We ran PBEsol on HSE06 geometries on a substitutional C impurity at the O site paired with a substitutional Cl impurity at the O site in alpha-Al2O3 (charge 0, spin 1/2, about C1 symmetry, nucleus: Al with 5 O at 1.89 to 2.06 Å and 1 C at 1.91 Å, 1.91 Å from the atom with the most spin) and found that its quadrupole coupling eQVzz/h of ²⁷Al is -13.3 MHz and its net spin on the atom (in its Voronoi cell) is 0.016 electrons.
We ran HSE06 on a substitutional Ni impurity at the As site in α-As2Te3 (4i site, CN = 6 (Te), mean d = 2.88 Å) (remark: spin-orbit coupling matters here, and is left out; less sure for a partly filled d or f shell; a charge may not be stable; this method missed its lab check) and found that its transition level above valence band (+1/0) is 0.03 eV, its transition level below conduction band (+1/0) is 0.70 eV, its transition level above valence band (0/-1) is 0.12 eV and its transition level below conduction band (0/-1) is 0.61 eV.
We ran HISS on a Si vacancy near the interface of SiO2 on Si(111) (1.9 Å into the Si from interface 1, at a site bonded to 4 Si, Fermi level at the VBM of Si, against Si) (remark: one site in one model; a nearby site is lower; a lower state of another sort isn't counted; not checked against measurements) and found that its formation energy (charge 0) is 3.84 eV and its formation energy (charge -1) is 5.09 eV.
We ran r2SCAN on r2SCAN+rVV10 geometries on GeO2 with an amorphous structure (across 5 models of 108 atoms each) (remark: a learned potential made the glass) and found that its theoretical median gap at Γ with tail states is 3.72 eV.
We ran r2SCAN-D4/SMD//B3LYP-D4 on the combined attack of H3PO4(aq) and H3O⁺(aq) that cleaves the Si–N bond in silicon nitride modeled as the cluster Si(NH2)3-NH2 (3 extra explicit H2O, [preassociated etchant] = 1 M, associative mechanism) (remark: this method missed its lab check) and found that its Gibbs energy of the third transition state relative to the separated reactants (Si-O forms, 25 °C) is -90.0 kJ/mol and its Gibbs energy of the fifth intermediate relative to the separated reactants (adduct, 25 °C) is -190.9 kJ/mol.
When (100) cleavage through a layer of substitutional Mn on Mo sites in Mo (space group Im-3m) (Mn coverage 2.52 atoms nm⁻² or 1 per 4 primitive 1×1 cells, no net cell charge, cleavage through a 1.58 Å interlayer gap) is calculated with r2SCAN+rVV10 on r2SCAN geometries (remark: the same calculation in r2SCAN missed its lab check; r2SCAN probably overstates the clean faces' magnetism), the change in the relaxed work of separation per Mn atom (its segregation energy from the crystal to the new surface, negative if it embrittles) is -1.33 eV and the relative change in the relaxed work of separation (from the pure crystal's) is -7.2 %.
When the aqueous cleavage of the Si-O bond of Si(OH)2F-OSi(OH)3 (a cluster model of SiO2) by water (4 further explicit waters, in pure water, associative path) is calculated with PBE0-D3(BJ)/SMD//B3LYP-D4 (remark: this method missed its lab check), the Gibbs energy of the reactant complex relative to the separated reactants (25 °C) is -4.2 kJ/mol, the Gibbs energy of the first transition state relative to the separated reactants (Si-O forms, 25 °C) is 35.7 kJ/mol, the Gibbs energy of the first intermediate relative to the separated reactants (adduct, 25 °C) is 31.3 kJ/mol, the Gibbs energy of the second transition state relative to the separated reactants (H transfer, 25 °C) is 39.0 kJ/mol, the Gibbs energy of the second intermediate relative to the separated reactants (adduct, 25 °C) is 38.0 kJ/mol and the Gibbs energy of the third transition state relative to the separated reactants (H transfer, 25 °C) is 47.7 kJ/mol.
When an In atom (with a share of the trapped electrons; neighbours O at 2.13, 2.17 and 2.25 Å; nearest metal Zn at 2.65 Å; 4.25 Å from the defect) at interstitial H (charge -1; as a hydroxyl; nearest metals Zn at 2.4 Å, Zn at 2.5 Å, Zn at 2.5 Å, Zn at 2.6 Å and In at 3.0 Å) in amorphous ternary oxide containing indium and zinc in a mole ratio of 2 to 1 is calculated with r2SCAN ΔSCF (remark: not checked against measurements; a learned potential made the glass; it may ionize in a larger cell; metals trap two of the electrons, and in HSE06 such forms are almost never as stable as charge +1; without the cell's charged background, about 0.2 eV higher per unit of positive charge), the core-level In 3d binding-energy shift (relative to its element's mean in the defect-free film) is -0.62 eV.
We ran PBEsol ΔSCF on r2SCAN geometries on P on Si's site next to a vacancy of O in ZrSiO4 (space group I41/amd) (charge +1, atom: Zr with 7 O at 2.06 to 2.27 Å, 2.2 Å from the defect) (remark: such values missed their lab check, which had only other elements) and found that its core-level Zr 3d binding-energy shift (relative to the perfect crystal) is 0.33 eV.
When an interstitially incorporated O2 molecule in amorphous indium-gallium oxide (In:Ga molar ratio of 1:5) (relative to O2 gas with E_F at the conduction band minimum, for a void-adjacent site whose q = 0 configuration is triplet O2 with neither O metal-bound) is calculated with HSE06 (remark: a learned potential made the glass; not checked against measurements, and a related check on crystals missed; without dispersion; one site in one model), the formation energy (charge 0) is 0.63 eV, the formation energy (charge -1) is -0.56 eV and the formation energy (charge -2) is -1.22 eV.
We ran binary-encounter-Bethe (BEB) theory on G0W0 levels//ωB97X-D3(BJ) on gaseous GeHF2 (name: difluorogermyl radical) (remark: not checked against measurements) and found that its electron-impact ionization rate coefficient (Maxwellian electrons, kT = 2 eV) is 6.2e-17 m³/s, its electron-impact ionization rate coefficient (Maxwellian electrons, kT = 3 eV) is 6.1e-16 m³/s, its electron-impact ionization rate coefficient (Maxwellian electrons, kT = 5 eV) is 4.9e-15 m³/s and its electron-impact ionization rate coefficient (Maxwellian electrons, kT = 10 eV) is 3.1e-14 m³/s.
We ran HSE06 ΔSCF on r2SCAN+rVV10 geometries on a surface O atom (bonded to 2 H and La; donating 2 H bonds to O; 0.5 Å above the adsorbate-free surface's top heavy atom) beside reacted acetylacetone (enol) (split into C5H7O2 (on La) and H (on O)) on hydroxyl-covered hexagonal La2O3(0001) bearing 10.0 OH groups per square nanometer (θ = 0.83 nm⁻²) (remark: its lab check passed, but had no case like this; one of several forms of this termination; the surface is metastable, as it has a lower form; other products may be lower; a little less sure, as it converged slowly) and found that its core-level O 1s binding energy (from the vacuum level of the adsorbate-free surface, calibrated to one measured line) is 536.42 eV.
When C migration by the interstitial mechanism in Re (space group P63/mmc) (at the highest saddle for diffusion in three dimensions, C next to 4 Re) is calculated with r2SCAN, the vibrational energy ħω of C in the fixed host (lower of two modes across the path) is 67 meV and the vibrational energy ħω of C in the fixed host (higher of two modes across the path) is 108 meV.
When a substitutional Ca impurity at the Ir site in IrSi (space group Pnma) is calculated with PBEsol on r2SCAN geometries (remark: not checked against measurements), the solution energy (against bulk Ca and bulk Ir) is 1.91 eV.
When the recoil ejection of H from the surface of rearranged form of amorphous HfO2 with F, then modified (added HF: 5.0 per nm²) (single trajectory, H bonded to 1 surface F atom and 2.36 Å lower than the highest atom, given 6.498 eV of kinetic energy along the outward normal, 1.19 nm² supercell, T = 0 K) is calculated with r2SCAN molecular dynamics (remark: a learned potential made the glass), the force pulling the H back (at 1.56 fs) is 3.33 eV/Å, the force pulling the H back (at 3.36 fs) is 4.76 eV/Å, the force pulling the H back (at 5.95 fs) is 2.91 eV/Å, the force pulling the H back (at 10.57 fs) is 0.62 eV/Å, the force pulling the H back (at 17.32 fs) is 0.17 eV/Å and the force pulling the H back (at 26.3 fs) is 0.05 eV/Å.
When N interstitial migration in VSi2 (space group P6_222) (slowest axis ∥ [001]) is calculated with r2SCAN+rVV10 + harmonic transition-state theory on rescaled r2SCAN geometries and vibrations (remark: not checked against measurements), the log10 of the diffusivity in m²/s (100 °C) is -19.6, the log10 of the diffusivity in m²/s (400 °C) is -13.5, the log10 of the diffusivity in m²/s (800 °C) is -10.6, the activation energy of diffusion (Arrhenius slope at 400 °C) is 1.02 eV and the log10 of the diffusion prefactor D0 in m²/s (400 °C) is -5.9.
We ran LAK with a full core hole on r2SCAN geometries on an O atom (neighbours Ga at 1.86 Å (which has 4 O), Ga at 1.87 Å (4 O), Ga at 1.92 Å (4 O); 2.07 Å from the defect) at an O vacancy (charge +2; the missing O was bonded to 3 Ga; nearest metals Ga at 2.1 Å, Ga at 2.2 Å, Ga at 3.0 Å, Ga at 3.1 Å and Ga at 3.3 Å) in glassy Ga2O3 (remark: such values missed their lab check; a learned potential made the glass) and found that its shift of the onset of the O K-edge absorption (relative to the same atom without the defect) is 0.38 eV and its shift of the centroid of the O K-edge absorption (relative to the same atom without the defect) is -0.32 eV.
When gaseous TiFCl (name: chlorofluorotitanium) is calculated with G0W0@ωB97X-D3(BJ)//ωB97X-D3(BJ) (remark: not checked against measurements), the binding energy of occupied level 1 (counted from the highest, with levels of like energy grouped) is 8.1 eV, the binding energy of occupied level 2 (counted from the highest, with levels of like energy grouped) is 9.5 eV, the binding energy of occupied level 3 (counted from the highest, with levels of like energy grouped) is 11.8 eV, the binding energy of occupied level 4 (counted from the highest, with levels of like energy grouped) is 11.8 eV, the binding energy of occupied level 5 (counted from the highest, with levels of like energy grouped) is 12.6 eV and the binding energy of occupied level 6 (counted from the highest, with levels of like energy grouped) is 14.6 eV.
When polar orthorhombic (Pca21) Hf0.5Zr0.5O2 with Ce on 12.5% of the cation sites ((111) thin film, in-plane biaxial strain +2%, one Hf14Zr14Ce4O64 quasirandom supercell, homogeneous ferroelectric switching along the polar/spacer layer-exchange path) is calculated with LDA (remark: not checked against measurements), the energy of the reversed state relative to the start, with the dopants left in place is 5.7 meV per formula unit and the spontaneous polarization (half the charge switched along c) is 45.9 μC/cm².
When diffusion of the pair of substitutional Ta and a vacancy on Ni sites along the Σ5 (310)[001] symmetric tilt grain boundary in CsCl-type NiAl is calculated with PBEsol (remark: not checked against measurements; a lower path may exist), the migration barrier (along [001]) is 2.14 eV, the migration barrier (along [1-30]) is 4.86 eV, the migration barrier in the easiest direction minus the bulk's is -0.48 eV and the migration barrier in the easiest direction minus the bulk's, plus the segregation energy is -2.65 eV.
When an O atom (bonded to 2 In, 1 Ga and 1 Zn at 1.88 to 2.23 Å) in a-InGaZnO (In:Ga:Zn = 2:3:1) (sample 5, generated by quenching, no defect introduced) is calculated with r2SCAN (remark: such values missed their lab check; a learned potential made the glass), the quadrupole coupling C_Q of ¹⁷O is 4.54 MHz and the field-gradient asymmetry η is 0.53.
When Si2Cl6* → SiCl2SiCl3* + Cl* on the Ni/Si-terminated NiSi(010) surface (lattice parameters b < a < c) is calculated with r2SCAN+rVV10//rev-vdW-DF2 (remark: the same calculation in rev-vdW-DF2 missed its lab check; DFT didn't follow the whole path), the activation barrier from the adsorbed reactant is 0.25 eV and the energy of the transition state relative to the gas-phase reactant is -0.39 eV.
We ran HSE06 on r2SCAN geometries on an O atom (bonded to 2 Ga and 1 Zn; 3.06 Å from the defect) at an O vacancy holding one H (charge -1; as H on metal; the missing O was bonded to 3 Ga; nearest metals Ga at 1.6 Å, Ga at 1.7 Å, Ga at 2.1 Å, Ga at 3.4 Å and Ga at 3.5 Å) in a-InGaZnO (In:Ga:Zn = 1:4:1) (remark: such values missed their lab check; a learned potential made the glass; metals trap two of the electrons, and in HSE06 such forms are almost never as stable as charge +1) and found that its quadrupole coupling C_Q of ¹⁷O is 6.47 MHz.
When As on a lattice site paired with Bi on a lattice site in alpha-Ge (spin-polarized, total moment 1 μB at charge state +1 and 0 μB at charge state 0) is calculated with HISS (remark: one charge is never the lowest (negative U); it has rearranged away from the named sites; one vibration describes it poorly; such barriers missed their lab check, and real ones can be far lower), the classical capture barrier from the configuration-coordinate curves (hole capture at charge 0) is 0.04 eV.
We ran r2SCAN on a Zn atom (bonded to 4 O; 3.53 Å from the defect) at interstitial H (charge +1; as a hydroxyl; nearest metals Ga at 2.4 Å, Ga at 2.4 Å, Zn at 2.5 Å, Zn at 2.6 Å and Zn at 2.9 Å) in amorphous Ga-Zn oxide (Ga:Zn = 1:1) (remark: such values missed their lab check; a learned potential made the glass) and found that its quadrupole coupling C_Q of ⁶⁷Zn is -19.4 MHz and its field-gradient asymmetry η is 0.89.
We ran optB88-vdW//rev-vdW-DF2 on Ta(CH3OH)(CH3O)2(NH2)* → Ta(CH3O)2(NH2)* + CH3OH* on the N-terminated ε-TaN(10-11) surface (remark: this method puts whole depositions too far uphill) and found that its reaction energy (each species adsorbed separately) is -0.59 eV.
We ran r2SCAN on diffusion of the interstitial H along the coincidence interface of tetragonal MoSi2(110) with Ta-terminated WC-type TaN(0001) (4:9 heterointerface supercell, azimuthal angle 0.1°, misfit strain of 2.8% and 2.5% accommodated in TaN) (remark: this method missed its lab check; an idealized interface) and found that its segregation energy from the same defect in bulk MoSi2 (negative if bound) is -1.11 eV.
When a surface Ti atom (bonded to 5 N and H; 0.1 Å below the adsorbate-free surface's top heavy atom) beside the adsorbed product of the step Si2H6 → SiH3* + SiH3* on TiN(100) (clean surface) (θ = 0.86 nm⁻²) is calculated with PBEsol ΔSCF on r2SCAN+rVV10 geometries (remark: its lab check passed, but had no case like this; the product may have lower forms), the core-level Ti 2p3/2 binding-energy shift (relative to the substrate's own line) is -0.06 eV.
When OOH adsorbed on Ir(111) precovered with 1.9 (EtCp) per nm² (1.61 nm² cell) is calculated with rev-vdW-DF2 (remark: an adsorbed state may be short-lived), the net Bader charge on the adsorbate is -0.50 e, the work function change on adsorption is 0.22 eV and the highest harmonic wavenumber of the adsorbate is 3085 cm-1.
When the aqueous acid–base equilibrium [Hf(C2O4)2(H2O)4] ⇌ [Hf(C2O4)2(OH)(H2O)2]⁻ + H⁺ + H2O (ligand, in any protonation state: oxalate) is calculated with PBE0-D3(BJ)/SMD//B3LYP-D4 with no outer waters and a literature proton hydration energy (remark: the same calculation in ωB97M-V/SMD missed its lab check; the method's mean absolute error on like measurements is 4.1 log units), the pKa at 25 °C is -1.8.
We ran HSE06 ΔSCF on r2SCAN+rVV10 geometries on a surface Ti atom (bonded to 2 F and 4 O, and to O of the adsorbate; 1.5 Å below the adsorbate-free surface's top heavy atom) beside intact adsorbed EtOH on fluorinated (101) surface of anatase TiO2 carrying 5.2 terminal (singly bonded) and 5.2 bridging F per nm² (θ = 0.86 nm⁻²) (remark: its lab check passed, but had no case like this; less sure, as electrons probably drifted into a level that the hole pulls down; less sure for a transition metal in a compound) and found that its core-level Ti 2p3/2 binding-energy shift (relative to the substrate's own line) is 0.67 eV.
We ran ωB97M-V/C-PCM//B3LYP-D4 on the reaction of the F⁻ anion with Ge(SiH3)3–OH (model compound for SiGe) that cleaves the Ge–O linkage in water (extra explicit waters: 3, etchant: 1 M, mechanism: associative) (remark: this method missed its lab check; no saddle was found, so a constrained structure stands in for it) and found that its Gibbs energy of the first transition state relative to the separated reactants (Ge-F forms, 25 °C) is 57.6 kJ/mol.